{"formula": "C₁₇H₁₅NO₃", "sg": "#2", "xc": "r2SCAN+rVV10", "electrons per atom (filled shells, C 2p)": 2.8, "band centre from the valence band top (filled shells, C 2p) [eV]": -4.99, "electrons per atom (filled shells, H 1s)": 0.7, "band centre from the valence band top (filled shells, H 1s) [eV]": -5.91, "electrons per atom (filled shells, O 2p)": 4.6, "band centre from the valence band top (filled shells, O 2p) [eV]": -3.70}
{"formula": "InGaZrBr6", "sg": "P-31c", "xc": "r2SCAN+rVV10", "electrons per atom (filled shells, In 5s)": 1.9, "band centre from the valence band top (filled shells, In 5s) [eV]": -2.58, "electrons per atom (filled shells, In 5p)": 0.8, "electrons per atom (filled shells, Ga 4s)": 1.9, "band centre from the valence band top (filled shells, Ga 4s) [eV]": -3.20, "electrons per atom (filled shells, Ga 4p)": 1.0}
{"formula": "sodium hexafluoroplatinate(IV)", "sg": "#136", "xc": "r²SCAN", "electrons per atom (filled shells, Pt 5d)": 7.4, "band centre from the valence band top (filled shells, Pt 5d) [eV]": -3.08, "electrons per atom (filled shells, F 2p)": 5.6, "band centre from the valence band top (filled shells, F 2p) [eV]": -3.33}
{"formula": "RhSrSbO₆", "sg": "#149", "xc": "r²SCAN", "electrons per atom (filled shells, Rh 4d)": 6.7, "band centre from the valence band top (filled shells, Rh 4d) [eV]": -4.24, "electrons per atom (filled shells, Sb 5s)": 0.7, "band centre from the valence band top (filled shells, Sb 5s) [eV]": -8.21, "electrons per atom (filled shells, Sb 5p)": 1.0, "band centre from the valence band top (filled shells, Sb 5p) [eV]": -5.16}
{"formula": "GaAg₃La₃", "sg": "#12", "xc": "r²SCAN", "electrons per atom (filled shells, La 5d)": 2.2, "band centre from the Fermi level (filled shells, La 5d) [eV]": -1.65, "electrons per atom (filled shells, La 4f)": 0.1, "band centre from the Fermi level (filled shells, La 4f) [eV]": -1.44, "electrons per atom (filled shells, Ag 4d)": 9.7, "band centre from the Fermi level (filled shells, Ag 4d) [eV]": -5.17}
{"formula": "Sn₃GaPt₂Sr₂", "sg": "#8", "xc": "r²SCAN", "electrons per atom (filled shells, Sn 5s)": 1.5, "band centre from the Fermi level (filled shells, Sn 5s) [eV]": -7.43, "electrons per atom (filled shells, Sn 5p)": 2.9, "band centre from the Fermi level (filled shells, Sn 5p) [eV]": -3.03}
{"formula": "Rb2Ni(H2P2O7)2·2H2O", "sg": "P-1", "xc": "r2SCAN+U", "electrons per atom (filled shells, Rb 4p)": 6.0, "band centre from the valence band top (filled shells, Rb 4p) [eV]": -8.27, "electrons per atom (filled shells, Ni 3d)": 8.2, "band centre from the valence band top (filled shells, Ni 3d) [eV]": -1.61, "electrons per atom (filled shells, H 1s)": 0.4, "band centre from the valence band top (filled shells, H 1s) [eV]": -7.20}
{"formula": "Ba5BiSbO2", "sg": "P4/mmm", "xc": "r2SCAN+rVV10", "electrons per atom (filled shells, Ba 5p)": 5.9, "band centre from the valence band top (filled shells, Ba 5p) [eV]": -13.21, "electrons per atom (filled shells, Bi 6s)": 1.8, "band centre from the valence band top (filled shells, Bi 6s) [eV]": -9.43, "electrons per atom (filled shells, Bi 6p)": 4.8, "band centre from the valence band top (filled shells, Bi 6p) [eV]": -0.92}
{"formula": "AlZn₂PdRh₂Zr₃", "sg": "#38", "xc": "r²SCAN", "electrons per atom (filled shells, Zr 4d)": 3.1, "band centre from the Fermi level (filled shells, Zr 4d) [eV]": -2.34, "electrons per atom (filled shells, Rh 4d)": 8.4, "band centre from the Fermi level (filled shells, Rh 4d) [eV]": -3.02, "electrons per atom (filled shells, Pd 4d)": 9.4, "band centre from the Fermi level (filled shells, Pd 4d) [eV]": -3.78}
{"formula": "CdPdSm", "sg": "#189", "xc": "r²SCAN", "electrons per atom (filled shells, Sm 5d)": 2.3, "band centre from the Fermi level (filled shells, Sm 5d) [eV]": -2.13, "electrons per atom (filled shells, Pd 4d)": 9.4, "band centre from the Fermi level (filled shells, Pd 4d) [eV]": -3.23, "electrons per atom (filled shells, Cd 4d)": 9.9, "band centre from the Fermi level (filled shells, Cd 4d) [eV]": -9.03}
{"formula": "FeBaKO₃", "sg": "#64", "xc": "r2SCAN+U", "electrons per atom (filled shells, K 3p)": 6.0, "band centre from the valence band top (filled shells, K 3p) [eV]": -12.94, "electrons per atom (filled shells, Ba 5p)": 5.9, "band centre from the valence band top (filled shells, Ba 5p) [eV]": -11.00, "electrons per atom (filled shells, Fe 3d)": 5.8, "band centre from the valence band top (filled shells, Fe 3d) [eV]": -4.62}
{"formula": "Ga₄Ag₃", "sg": "#2", "xc": "r²SCAN", "electrons per atom (filled shells, Ag 4d)": 9.7, "band centre from the Fermi level (filled shells, Ag 4d) [eV]": -5.39, "electrons per atom (filled shells, Ga 4s)": 1.3, "band centre from the Fermi level (filled shells, Ga 4s) [eV]": -6.13, "electrons per atom (filled shells, Ga 4p)": 2.2, "band centre from the Fermi level (filled shells, Ga 4p) [eV]": -3.85}
{"formula": "C₁₈H₂₆N₄NiO₄", "sg": "#2", "xc": "r2SCAN+rVV10", "electrons per atom (filled shells, C 2p)": 2.8, "band centre from the valence band top (filled shells, C 2p) [eV]": -5.86, "electrons per atom (filled shells, O 2p)": 4.7, "band centre from the valence band top (filled shells, O 2p) [eV]": -4.11}
{"formula": "Ga₂Ni₈Si", "sg": "#12", "xc": "r²SCAN", "electrons per atom (filled shells, Si 3p)": 3.1, "band centre from the Fermi level (filled shells, Si 3p) [eV]": -4.94}
{"formula": "Bi₃La₁₀Te₃", "sg": "#189", "xc": "r2SCAN+rVV10", "electrons per atom (filled shells, Bi 6p)": 3.5, "band centre from the Fermi level (filled shells, Bi 6p) [eV]": -2.48, "electrons per atom (filled shells, Te 5s)": 1.6, "band centre from the Fermi level (filled shells, Te 5s) [eV]": -12.10, "electrons per atom (filled shells, Te 5p)": 4.2, "band centre from the Fermi level (filled shells, Te 5p) [eV]": -4.00}
{"formula": "Ag₂GeO₂F₂", "sg": "#12", "xc": "r²SCAN", "electrons per atom (filled shells, O 2p)": 5.0, "band centre from the valence band top (filled shells, O 2p) [eV]": -2.87, "electrons per atom (filled shells, F 2p)": 5.6, "band centre from the valence band top (filled shells, F 2p) [eV]": -4.15}
{"formula": "SnNi₃", "sg": "#59", "xc": "r²SCAN", "electrons per atom (filled shells, Ni 3d)": 8.9, "band centre from the Fermi level (filled shells, Ni 3d) [eV]": -1.78, "electrons per atom (filled shells, Sn 5s)": 1.4, "band centre from the Fermi level (filled shells, Sn 5s) [eV]": -8.78, "electrons per atom (filled shells, Sn 5p)": 3.1, "band centre from the Fermi level (filled shells, Sn 5p) [eV]": -4.42}
{"formula": "Sn₅BF₁₃", "sg": "#14", "xc": "r2SCAN+rVV10", "electrons per atom (filled shells, Sn 5s)": 1.7, "band centre from the valence band top (filled shells, Sn 5s) [eV]": -2.96, "electrons per atom (filled shells, Sn 5p)": 0.9, "band centre from the valence band top (filled shells, Sn 5p) [eV]": -3.31, "electrons per atom (filled shells, B 2p)": 0.8, "band centre from the valence band top (filled shells, B 2p) [eV]": -6.83}
{"formula": "Nb5V2Mo4", "sg": "C2/m", "xc": "r²SCAN", "electrons per atom (filled shells, Nb 4d)": 4.3, "band centre from the Fermi level (filled shells, Nb 4d) [eV]": -1.91, "electrons per atom (filled shells, V 3d)": 3.8, "band centre from the Fermi level (filled shells, V 3d) [eV]": -1.38, "electrons per atom (filled shells, Mo 4d)": 5.3, "band centre from the Fermi level (filled shells, Mo 4d) [eV]": -2.15}
{"formula": "Tl₂RbSbO₄", "sg": "#8", "xc": "r²SCAN", "electrons per atom (filled shells, Sb 5s)": 0.7, "band centre from the valence band top (filled shells, Sb 5s) [eV]": -7.21, "electrons per atom (filled shells, Sb 5p)": 1.2, "band centre from the valence band top (filled shells, Sb 5p) [eV]": -3.70, "electrons per atom (filled shells, O 2p)": 5.0, "band centre from the valence band top (filled shells, O 2p) [eV]": -2.12}
{"formula": "Y2Zn2Te", "sg": "R-3m", "xc": "r²SCAN", "electrons per atom (filled shells, Te 5p)": 4.6, "band centre from the Fermi level (filled shells, Te 5p) [eV]": -3.82}
{"formula": "Mg₄Ba₃Si₄", "sg": "#71", "xc": "r²SCAN", "electrons per atom (filled shells, Ba 5p)": 6.0, "band centre from the Fermi level (filled shells, Ba 5p) [eV]": -13.71, "electrons per atom (filled shells, Si 3p)": 4.2, "band centre from the Fermi level (filled shells, Si 3p) [eV]": -2.02}
{"formula": "Pu₂ThN₄", "sg": "#63", "xc": "r²SCAN", "electrons per atom (filled shells, Th 6d)": 1.6, "band centre from the Fermi level (filled shells, Th 6d) [eV]": -3.23, "electrons per atom (filled shells, Th 5f)": 0.6, "band centre from the Fermi level (filled shells, Th 5f) [eV]": -2.43, "electrons per atom (filled shells, Pu 6d)": 1.6, "band centre from the Fermi level (filled shells, Pu 6d) [eV]": -3.27}
{"formula": "aluminium orthophosphate", "sg": "#4", "xc": "r²SCAN", "electrons per atom (filled shells, Al 3p)": 0.7, "band centre from the valence band top (filled shells, Al 3p) [eV]": -4.39, "electrons per atom (filled shells, P 3p)": 1.1, "band centre from the valence band top (filled shells, P 3p) [eV]": -5.21, "electrons per atom (filled shells, O 2p)": 5.1, "band centre from the valence band top (filled shells, O 2p) [eV]": -2.70}